Calculated properties

When anticotunnite dilithium oxide is calculated with HSE06, the longest distance from O to its first shell of neighbours is 2.064 Å.

When C8H8O2Te2 (P-1) is calculated with r2SCAN+D3(BJ), the longest distance from O to its first shell of neighbours is 1.242 Å.

We ran r²SCAN on triclinic Ba2BiHfO6 (P-1) (biaxially strained by -1.6% in the (010) plane) and found that its longest distance from O to its first shell of neighbours is 2.225 Å and its strain normal to the (010) plane is 1.399 %.

We ran HSE06 on orthorhombic Cd4OS3 (Pmn2_1) (+3% [100] uniaxial strain) and found that its longest distance from O to its first shell of neighbours is 2.235 Å and its mean transverse strain is -1.141 %.

We ran r2SCAN+D3(BJ) on triclinic O11Sc2Si4 (P-1) and found that its longest distance from O to its first shell of neighbours is 1.816 Å.

We ran r²SCAN on Nb2O5 (Pmma) (-2% biaxial strain in the (001) plane) and found that its longest distance from O to its first shell of neighbours is 2.168 Å and its strain normal to the (001) plane is 1.283 %.

We ran rVV10 on triclinic C22H12N2O2S (P-1) (at 3 GPa) and found that its longest distance from O to its first shell of neighbours is 1.461 Å and its change in volume is -12.35 %.

When Ba2Pd3O5 (Cmmm) (at 15 GPa) is calculated with r²SCAN, the longest distance from O to its first shell of neighbours is 2.018 Å and the change in volume is -12.44 %.

We ran HSE06+D3 on triclinic C8H8N18O8 (P-1) (biaxially strained by -1% in the (001) plane) and found that its longest distance from O to its first shell of neighbours is 1.226 Å and its strain normal to the (001) plane is 1.757 %.

We ran r²SCAN on monoclinic Al2O7Ti2 (C2/c) (+1.5% [001] uniaxial strain) and found that its longest distance from O to its first shell of neighbours is 1.950 Å and its mean transverse strain is 0.019 %.

We ran r²SCAN on orthorhombic LaTiO3 (Pnma) (+1.6% uniaxial strain along [001]) and found that its longest distance from O to its first shell of neighbours is 2.025 Å and its mean transverse strain is -0.601 %.

We ran HSE06+D3 on As2SO2 (C2) (+3% biaxial strain in the (001) plane) and found that its longest distance from O to its first shell of neighbours is 1.806 Å and its strain normal to the (001) plane is -0.774 %.

When monoclinic CaIn2O6Si (Cc) (at 4 GPa) is calculated with r²SCAN, the longest distance from O to its first shell of neighbours is 2.492 Å and the change in volume is -3.740 %.

We ran r²SCAN on Sr3MoO6 (P21/c) (at 8 GPa) and found that its longest distance from O to its first shell of neighbours is 1.926 Å and its change in volume is -5.818 %.

When paramontroseite vanadium(IV) oxide (biaxially strained by -0.8% in the (010) plane) is calculated with r²SCAN, the longest distance from O to its first shell of neighbours is 2.080 Å and the strain normal to the (010) plane is 0.126 %.

We ran r²SCAN on orthorhombic CaO6PbSn2 (Pmm2) (at 12 GPa) and found that its longest distance from O to its first shell of neighbours is 2.045 Å and its change in volume is -6.638 %.